DFT results

Bi2Ca4O2Sr (space group Pmm2, no. 25)
functional: DFT (r2SCAN)
E_form: -1.99 eV/atom

Li2BaSrBi2 (space group P-3m1)
functional: r2SCAN+SOC
remark: doubtful: it includes the strain energy of another functional's geometry
E_form: -0.99 eV/atom

Al2Ru (space group I4/mmm, no. 139)
functional: DFT (PBEsol)
remark: doubtful: it includes the strain energy of another functional's geometry
E_form: -0.64 eV/atom

Al2Ca3Ir6Nb3Zn (space group F222, no. 22)
functional: MACE-MPA-0 (machine-learned potential)
E_form: -0.56 eV/atom